| formula | symmetry | system | theory | remark | surface energy per unit area [J m⁻²] |
|---|---|---|---|---|---|
| Fe7Ta3O18 | P312 | (0001) surface | r²SCAN | - | 1.76 |
| SrFe₅P₃ (010) | Cmcm, no. 63 | - | r²SCAN | - | 1.19 |
| GaSn₃Sb (001) | C2/m, no. 12 | - | r²SCAN+rVV10 | - | 0.80 |
| Sr2RhO5 | Pna21 | (001) surface | r²SCAN | - | 0.62 |
| C5H4 | Cm | (110) surface | r²SCAN+rVV10 | - | 0.13 |
| Mn₂FeOs (111) | P4/mmm, no. 123 | - | r²SCAN | - | 2.15 |
| Cr3Si-type triniobium aluminide (211) | - | - | GGA-PBEsol | - | 2.22 |
| Rb₃K₁₁(Se₃)(PO₄)₄ (10-1) | P1, no. 1 | - | r²SCAN | - | 0.25 |
| MnCo₃ (001) | Immm, no. 71 | - | r²SCAN | - | 2.45 |
| Mn2AlGe | I4/mmm | (112) surface | r²SCAN | - | 1.08 |
| Ni₁₂Ga₇GeAs₄ (10-11) | P-6m2, no. 187 | nonmagnetic calculation | r²SCAN | - | 1.41 |
| LuNi₇O₁₂ (321) | Im-3, no. 204 | - | r²SCAN | - | 1.55 |
| Sr₂Tc₃O₈ (001) | Cmmm, no. 65 | - | r²SCAN | - | 1.31 |
| TaMnAl (010) | Cmcm, no. 63 | - | r²SCAN | - | 2.44 |
| Ti2MnSb3 | P63/mmc | (10-10) surface | r²SCAN | - | 1.00 |
| PdTe₂O₅ (110) | C2/c, no. 15 | - | r²SCAN+rVV10 | - | 0.47 |
| Ti₄MnGaAl₂ (310) | P4/mmm, no. 123 | - | r²SCAN | - | 2.01 |
| Mn2Pd4As | P-4m2 | (113) surface | r²SCAN | - | 1.22 |
| rutile-type calcium dichloride (110) | - | - | r²SCAN | - | 0.28 |
| Ni₈Pd (110) | I4/mmm, no. 139 | - | r²SCAN | - | 2.26 |
| W₂MnB₄ (112) | Immm, no. 71 | - | r²SCAN | - | 2.03 |
| MnCoB (100) | Pnma, no. 62 | - | r²SCAN | - | 2.72 |
| Cs10Rb2TiPb5Sn3S4 | P1 | (11-1) surface | r²SCAN+rVV10 | perhaps lowered by a distortion | 0.20 |
| SrSc4Pd5 | P4/mmm | (001) surface | r²SCAN | - | 0.66 |
| LiBaSr₂Sc₂GaAs₂O₅ (100) | I-4m2, no. 119 | - | r²SCAN | - | 1.06 |
| As₂TeSe₂ (10-14) | R-3m, no. 166 | - | r²SCAN+D4 | - | 0.24 |
| Sc2VFe3 | P63/mmc | (10-12) surface | r²SCAN | - | 2.10 |
| CrB-type YCo | Cmcm | (010) surface | r²SCAN | - | 0.79 |
| Li₂SnTe₃ (100) | Cmc2₁, no. 36 | - | r²SCAN+rVV10 | - | 0.27 |
| full-Heusler Sr₂AuBi (331) | - | - | r²SCAN+rVV10 | - | 0.67 |
| Nb4V3Mn11 | P-3m1 | (10-13) surface | r²SCAN | - | 2.25 |
| MgGaBi | P3m1 | (10-10) surface | r²SCAN+rVV10 | perhaps lowered by a distortion | 0.48 |